Calculated properties

the gas-phase dissociative ionization e⁻ + ZrCl(OMe)2 → Zr(OMe)2⁺ + Cl + 2 e⁻ was studied in B2GP-PLYP-D3(BJ)//ωB97X-D3(BJ) (remark: not checked against measurements), where its thermochemical threshold at 0 K equals 11.18 eV. the gas-phase dissociative electron attachment e⁻ + SiH(OEt)3 → Si(OEt)3⁻ + H was studied in B2GP-PLYP-D3(BJ)//ωB97X-D3(BJ) (remark: not checked against measurements), where its thermochemical threshold at 0 K equals 2.70 eV. the gas-phase dissociative electron attachment e⁻ + GaH2(OMe) → GaH(OMe) + H⁻ was studied in r²SCAN-D4//ωB97X-D3(BJ) (remark: not checked against measurements), where its thermochemical threshold at 0 K equals 2.56 eV. Within CCSD(T)//ωB97X-D3(BJ), the gas-phase ion-pair formation e⁻ + MoCpF → MoF⁺ + Cp⁻ + e⁻ (remark: not checked against measurements; some of this molecule's thresholds have a large triples correction) is found to have a thermochemical threshold at 0 K of 10.37 eV. the gas-phase ion-pair formation e⁻ + InMeF(dmp) → InF(dmp)⁺ + CH3⁻ + e⁻ (dmp: 3-dimethylaminopropyl) was studied in ωB97M-V//ωB97X-D3(BJ) (remark: not checked against measurements), where its thermochemical threshold at 0 K equals 8.72 eV. Within r²SCAN-D4//ωB97X-D3(BJ), the dissociative (e,2e) reaction of gas-phase ZnCl yielding Zn⁺ and atomic Cl (remark: not checked against measurements) is found to have a thermochemical threshold at 0 K of 11.78 eV. the gas-phase ion-pair formation e⁻ + ScCl2(OMe) → ScCl(OMe)⁺ + Cl⁻ + e⁻ was studied in B2GP-PLYP-D3(BJ)//ωB97X-D3(BJ) (remark: not checked against measurements), where its thermochemical threshold at 0 K equals 8.11 eV. Within ωB97M-V//ωB97X-D3(BJ), the gas-phase dissociative electron attachment e⁻ + AlCl2(OMe) → AlCl(OMe) + Cl⁻ (remark: not checked against measurements) is found to have a thermochemical threshold at 0 K of 1.52 eV.